Simulation summary

hexagonal ZrP (No. 194), r2SCAN lattice parameters and atomic positions by HSE06 → average Fermi velocity 6.04 ×10⁵ m/s
Ca2Au2Pb (P4/mbm), r2SCAN structure by r²SCAN → average Fermi velocity 8.96 ×10⁵ m/s
rhombohedral Lu-Pd compound Lu₃Pd₄ (No. 148), r2SCAN lattice parameters and atomic positions by r2SCAN+SOC → average Fermi velocity 4.98 ×10⁵ m/s
maslovite (BiPtTe), r2SCAN lattice parameters and atomic positions by r²SCAN (remark: without dispersion, so weakly bound layers or chains may lie too far apart) → average Fermi velocity 5.88 ×10⁵ m/s
orthorhombic Pd-Tl compound Pd₂Tl (No. 62), after r2SCAN structural relaxation, unit cell with b < a < c by HSE06 → average Fermi velocity 8.25 ×10⁵ m/s
orthorhombic yttrium aluminum carbide Y₃AlC₃ (No. 51), after r2SCAN structural relaxation, unit cell with b < a < c by GGA-PBEsol (remark: without dispersion, so weakly bound layers or chains may lie too far apart) → average Fermi velocity 4.89 ×10⁵ m/s
orthorhombic Pd-Ga compound Pd₂Ga (No. 62), after r2SCAN structural relaxation, unit cell with b < a < c by GGA-PBEsol → average Fermi velocity 5.69 ×10⁵ m/s
cubic Li-Rh-Ga compound LiRhGa₂ (No. 225), r2SCAN lattice parameters and atomic positions by LAK → average Fermi velocity 9.76 ×10⁵ m/s